Calculated properties

With r2SCAN meta-GGA, we obtain for Pt6Cu5Al (Cmmm) a colour CIELAB (L*) of 80, a colour CIELAB (a*) of 2, a colour CIELAB (b*) of 2 and a colour CIELAB (C*) of 3.
With r2SCAN meta-GGA, we obtain for Al2CuIr2MnTi2 (P-4m2, #115) a colour CIELAB (L*) of 77, a colour CIELAB (a*) of -2, a colour CIELAB (b*) of -1 and a colour CIELAB (C*) of 2.
Calculations on Sc3Ru2Cd (P4/mmm) with r2SCAN meta-GGA yield a colour CIELAB (L*) of 72, a colour CIELAB (a*) of 0.00, a colour CIELAB (b*) of 1 and a colour CIELAB (C*) of 1.
Calculations on SnAl2Pt9 (P4/mmm, #123) with r2SCAN meta-GGA yield a colour CIELAB (L*) of 84, a colour CIELAB (a*) of 0.00, a colour CIELAB (b*) of -1 and a colour CIELAB (C*) of 1.
With r2SCAN meta-GGA, we obtain for Ca4Au5In (P4/mmm) a colour CIELAB (L*) of 82, a colour CIELAB (a*) of 4, a colour CIELAB (b*) of 3 and a colour CIELAB (C*) of 5.
With r2SCAN meta-GGA, we obtain for Sr2ScPt7P3 (I-4m2) a colour CIELAB (L*) of 78, a colour CIELAB (a*) of -2, a colour CIELAB (b*) of 9 and a colour CIELAB (C*) of 9.
Calculations on Rh2Zr (C2/m, #12) with r2SCAN meta-GGA yield a colour CIELAB (L*) of 78, a colour CIELAB (a*) of 1, a colour CIELAB (b*) of -1 and a colour CIELAB (C*) of 1.
With r2SCAN meta-GGA, we obtain for Cu4MnZr (F-43m, #216) a colour CIELAB (L*) of 80, a colour CIELAB (a*) of 0.00, a colour CIELAB (b*) of 5 and a colour CIELAB (C*) of 5.
With r2SCAN meta-GGA, we obtain for Ga2Zn2Pt2Mg (R-3m, #166) a colour CIELAB (L*) of 83, a colour CIELAB (a*) of 10, a colour CIELAB (b*) of 18 and a colour CIELAB (C*) of 20.
With r2SCAN+rVV10, we obtain for CdAgSb (F-43m, #216) a colour CIELAB (L*) of 84, a colour CIELAB (a*) of -11, a colour CIELAB (b*) of -2 and a colour CIELAB (C*) of 11.
Calculations on Cu8AgSe6 (R-3, #148) with r2SCAN meta-GGA yield a colour CIELAB (L*) of 56, a colour CIELAB (a*) of -1, a colour CIELAB (b*) of -8 and a colour CIELAB (C*) of 9.
Calculations on AlMo4W (C2/m, #12) with r2SCAN meta-GGA yield a colour CIELAB (L*) of 81, a colour CIELAB (a*) of -1, a colour CIELAB (b*) of 1 and a colour CIELAB (C*) of 1.
Calculations on NpFe4Al8 (I4/mmm) with r2SCAN meta-GGA yield a colour CIELAB (L*) of 78, a colour CIELAB (a*) of 1, a colour CIELAB (b*) of 3 and a colour CIELAB (C*) of 3.
Calculations on ZnZrGe (I4/mmm, #139) with r2SCAN meta-GGA yield a colour CIELAB (L*) of 74, a colour CIELAB (a*) of 1, a colour CIELAB (b*) of -1 and a colour CIELAB (C*) of 1.
Calculations on Ni4DyB (P6/mmm, #191) with r2SCAN meta-GGA yield a colour CIELAB (L*) of 83, a colour CIELAB (a*) of 0.00, a colour CIELAB (b*) of 4 and a colour CIELAB (C*) of 4.
With r2SCAN meta-GGA, we obtain for SnAg2Mg2 (P4/mbm, #127) a colour CIELAB (L*) of 92, a colour CIELAB (a*) of 1, a colour CIELAB (b*) of 2 and a colour CIELAB (C*) of 2.